With PBEsol on HSE06 geometries, we obtain for a pair made of nitrogen at the oxygen position and nitrogen at the oxygen position in c-In2O3 (charge +1, spin 1/2, about C2 symmetry, nucleus: In with 4 O at 2.12 to 2.16 Å and 2 N at 2.22 Å, 2.22 Å from the atom with the most spin) a quadrupole coupling eQVzz/h of ¹¹⁵In of -104 MHz and a net spin on the atom (in its Voronoi cell) of 0.028 electrons. With r2SCAN with HSE06 band edges, we obtain for an interstitial iron atom in sapphire (Al2O3) (remark: a lower state may be missing; an unsure finite-size correction) a zero phonon line (electron capture at charge +3) of 6.02 eV, a relaxation energy (electron capture at charge +3) of 1.10 eV, a mean phonon energy (electron capture at charge +3) of 91 meV, a lower bound on the Huang Rhys factor (electron capture at charge +3) of 12.0, a classical barrier to nonradiative capture (electron capture at charge +3) of 5.51 eV and an emission width at 300 K (electron capture at charge +3) of 0.77 eV. Calculations on the initial uptake of bis(ethylcyclopentadienyl)ruthenium after the inhibitor hexanethiol (100 Pa; a full layer wherever it stays) on bare TiN(100) substrate compared with an amorphous Si3N4 substrate exposing 4.3 NH2 and 4.3 NH sites per nm² (precursor supplied at 10 Pa) with transition-state theory on rev-vdW-DF2//r2SCAN+rVV10 (no better than guessing on published processes) (remark: this method missed its lab check on sticking probabilities; first steps on ideal surfaces, not a film's selectivity; one patch of a glass that a learned potential made; the slab has a lower form; this approach missed its lab check on selectivity; uptake on Si3N4 is rough; uptake on TiN(100) may be too low) yield a log10 of the uptake rate on TiN(100) over that on Si3N4 (150 °C) of -60.6, a log10 of the uptake rate on TiN(100) over that on Si3N4 (250 °C) of -48.9 and a log10 of the uptake rate on TiN(100) over that on Si3N4 (350 °C) of -41.0. With HSE06 + transition-state theory with r2SCAN prefactors, we obtain for interstitial H in amorphous In-Ga-O with an In/Ga atomic ratio of 1/1 (average of all samples) (remark: a learned potential made the glass; the activation energy is too high, to judge by measurements) an activation energy of the defect's diffusivity (charge +1, 100 to 400 °C) of 1.43 eV. Calculations on a Ga atom (neighbours O at 1.83, 1.86 and 1.89 Å; H at 1.56 Å; nearest metal Zn at 2.99 Å; 1.56 Å from the defect) at interstitial H (charge -1; as H on metal; nearest metals Ga at 1.6 Å, Ga at 2.5 Å, In at 2.7 Å, Ga at 2.9 Å and Ga at 3.4 Å) in a-In–Ga–Zn–O with cation ratio In:Ga:Zn = 1:4:1 with LAK ΔSCF on r2SCAN geometries (remark: not checked against measurements; a learned potential made the glass; usually not the lowest form at this charge; without the cell's charged background, about 0.2 eV higher per unit of positive charge) yield a core-level Ga 2p binding-energy shift (relative to its element's mean in the defect-free film) of -0.39 eV. With rev-vdW-DF2, we obtain for the Mo(CH3NCH2)(N(CH3)2) adsorbate on Mo(321) (remark: this method missed its lab check) a formation energy (against Mo(s), CH4(g), NH3(g) and H2(g)) of 1.23 eV. With optB88-vdW//rev-vdW-DF2, we obtain for Al/Rh-terminated RhAl(110) with adsorbed HCl (remark: the same calculation in rev-vdW-DF2 missed its lab check on binding energies; some starts fell apart, so it may be short-lived) a harmonic free energy of adsorption at 10 Pa (200 °C) of 0.64 eV, a harmonic free energy of adsorption at 10 Pa (300 °C) of 0.83 eV and a harmonic free energy of adsorption at 10 Pa (400 °C) of 1.01 eV. With optB88-vdW//rev-vdW-DF2, we obtain for the cyclo[CH(SiCl)CHCHCHCH] ring on Si-terminated MoSi2(112) (tetragonal phase) (remark: the same calculation in rev-vdW-DF2 missed its lab check; the surface itself rearranges) a formation energy (against HCl(g), SiH4(g), CH4(g) and H2(g)) of 3.46 eV.